wurtzite aluminium nitride (P6_3mc), P interstitial defect, defect charge of -1
functional: r²SCAN
3rd shortest P–Al interatomic distance: 2.42 Å
k_stretch(P–Al) for the 3rd nearest Al: 3.1 eV/Å²
interatomic distance r(P–Al) to the 4th closest Al atom: 2.44 Å
spring constant along the line from phosphorus to the 4th closest aluminum atom: 3.1 eV/Å²